According to LDA, substitutional Si on the In site in trigonal InN$_6$Sc$_5$ in P$\bar{3}$m1, No. 164 (1/4 substitution) (remark: doubtful) has a substitution energy of -1.55 eV.

At the PBE level, a neutral Si vacancy defect in tetragonal GeSi$_2$Sn in P$\bar{4}$m2, No. 115 (biaxially strained by +2.4% in the (001) plane, supercell of 32 atoms, pure-element chemical potentials) shows a defect formation energy of 1.76 eV.

At the PBE+D2 level, an ultrathin sheet of rhombohedral Cl$_3$Cr (1 ML) shows an ionization energy of 6.61 eV.

According to LAK, Co2Ta5NbS12 in P321 (remark: doubtful: it includes the strain energy of another functional's geometry) has an energy of formation of -1.05 eV/atom.

At the PBEsol level, monoclinic BiSSbTe$_2$ in Cm, No. 8 shows a shortest distance between two atoms of 2.694 Å.

According to RPBE, the (10$\bar{1}$0) face of merenskyite (PdTe$_2$) (d$_{slab}$ = 7.1 Å) (remark: doubtful: it includes the strain energy of another functional's geometry) has a surface energy of 0.09 J/m2.

At the vdW-DF-cx level, substitutional N on the O site (site 2 of 3) in monoclinic O$_3$W in P2$_1$/c, No. 14 (8.33% N doping) shows a net spin moment of the cell of 0.931 μB and a largest spin moment on one atom of 0.618 μB.

At the PBE level, tetragonal CuRh$_2$S$_4$ in I4$_1$/amd, No. 141 (remark: doubtful) shows a density of states within about 0.4 eV of the Fermi level of 0.481 states/eV per atom.

At the SCAN level, tetragonal Cr$_2$HfN$_8$Ti$_5$ in I4/mmm, No. 139 (remark: not the ground state) shows a density of states within about 0.4 eV of the Fermi level of 0.501 states/eV per atom, a spin polarisation near the Fermi level of -0.90 % and a largest spin moment on one atom of 0.376 μB.

According to PBEsol, the (100) face of orthorhombic SiTi in Cmmm, No. 65 (d$_{slab}$ = 3.6 Å) (remark: doubtful) has a density of states within about 0.2 eV of the Fermi level of 1.016 states/eV per atom.

According to PBE+D3, the (010) face of orthorhombic InLiSe$_2$ in Pna2$_1$, No. 33 (d$_{slab}$ = 8.6 Å) (remark: doubtful: it includes the strain energy of another functional's geometry) has a surface energy of 0.50 J/m2.

According to LDA, the (110) face of InSb (d$_{slab}$ = 13.7 Å) has a mean distance to the nearest neighbour of 2.788 Å, a distance between the film's outermost nuclei of 12.02 Å and a shortest distance between two atoms of 2.775 Å.

According to PET-OMAD-S+D3(BJ) (machine-learned potential), the (100) face of orthorhombic Al$_3$PSb$_2$ in Imm2, No. 44 (d$_{slab}$ = 10.5 Å) has a surface energy of 0.93 J/m2.

According to PBEsol, cubic CoFeNbSi in F$\bar{4}$3m, No. 216 has a lowest optical phonon at the zone centre (negative if imaginary) of 209.2 cm⁻¹.

According to r2SCAN, the (111) surface of Cs2HfCl6 in Fm-3m (11.9 Å film) (remark: doubtful: it includes the strain energy of another functional's geometry) has a surface energy of 0.07 J/m2.

At the r2SCAN level, substitutional O on the N site (next to 3 Hf and 3 Zr) in rhombohedral Hf$_2$N$_3$Zr$_2$ in R3m, No. 160 (-0.8% biaxial strain in the (0001) plane (indexed on the ordered cell), 1 in 12) (remark: doubtful: it includes the strain energy of another functional's geometry) shows a substitution energy of -1.54 eV.